Relaxed structures from a DFT study of the aqueous cleavage of the Ge-O bond of Ge(GeH3)3-OGeH3 (a cluster model of germanium's native oxide) by F⁻; 3 further explicit waters

They can include metastable forms and fragments. Learned potentials proposed many of the starting structures.

The reactants' complex (1 F, 5 Ge, 18 H and 4 O atoms, charge -1, singlet), relaxed in B3LYP-D4 in a continuum of water:
28
pbc="F F F"
Ge -1.201 -1.141 2.838
Ge -0.509 -1.208 0.492
Ge -2.097 -0.065 -0.971
Ge 0.013 -3.469 -0.288
O 1.042 -0.21 0.374
Ge 2.63 -0.636 1.16
F 0.783 3.388 -1.608
O -1.587 3.642 -2.587
O 0.464 2.503 0.853
O 1.503 0.912 -2.152
H -1.089 0.3 3.379
H -2.668 -1.603 2.96
H -0.327 -2.064 3.712
H -3.438 -0.828 -0.915
H -2.338 1.383 -0.503
H -1.602 -0.045 -2.43
H 0.728 -3.417 -1.654
H 0.921 -4.208 0.717
H -1.296 -4.269 -0.443
H 3.14 -1.929 0.503
H 2.367 -0.831 2.663
H 3.532 0.57 0.868
H -2.107 2.944 -2.163
H -0.668 3.538 -2.203
H 0.649 1.546 0.736
H 0.578 2.877 -0.06
H 1.336 0.465 -1.295
H 1.243 1.855 -1.982

The products' complex (1 F, 5 Ge, 18 H and 4 O atoms, charge -1, singlet), relaxed in B3LYP-D4 in a continuum of water:
28
pbc="F F F"
Ge 2.379 0.814 1.537
Ge 0.328 0.131 0.417
Ge -1.303 1.873 -0.067
Ge -0.424 -2.15 0.78
O -0.601 -1.337 -3.161
Ge -2.349 -1 -2.827
F -0.488 0.333 2.556
O 1.04 -0.159 -1.388
O 3.04 -1.967 -1.081
O -0.766 2.636 3.658
H 2.201 2.176 2.244
H 2.785 -0.221 2.61
H 3.56 0.95 0.546
H -0.896 3.202 0.612
H -1.41 2.138 -1.586
H -2.705 1.491 0.453
H 0.394 -2.789 1.925
H -1.91 -2.174 1.193
H -0.261 -3.039 -0.473
H -2.733 0.342 -3.48
H -2.568 -0.952 -1.305
H -3.102 -2.169 -3.482
H -0.007 -0.877 -2.507
H 1.392 0.665 -1.759
H 2.323 -1.293 -1.218
H 3.548 -1.624 -0.332
H -0.815 3.259 2.918
H -0.653 1.742 3.219

An intermediate (1 F, 5 Ge, 18 H and 4 O atoms, charge -1, singlet), relaxed in B3LYP-D4 in a continuum of water:
28
pbc="F F F"
Ge -2.049 -0.697 1.048
Ge -0.23 0.321 -0.207
Ge -0.549 0.55 -2.609
Ge 1.127 1.97 0.966
O 0.996 -1.197 -0.179
Ge 2.641 -1.172 -0.935
F -1.754 2.059 -0.253
O -2.316 3.446 1.833
O 1.226 -1.923 2.421
O -0.494 -3.134 -1.371
H -1.72 -2.126 1.54
H -2.387 0.158 2.288
H -3.319 -0.782 0.174
H -0.149 1.958 -3.1
H -2.033 0.326 -2.975
H 0.291 -0.483 -3.399
H 1.23 3.287 0.167
H 0.509 2.299 2.343
H 2.562 1.447 1.212
H 3.667 -1.381 0.194
H 2.834 0.193 -1.621
H 2.69 -2.324 -1.955
H -2.092 2.898 1.023
H -1.544 3.342 2.408
H 0.324 -2.148 2.692
H 1.134 -1.675 1.463
H 0.064 -2.45 -0.918
H -0.658 -2.759 -2.249
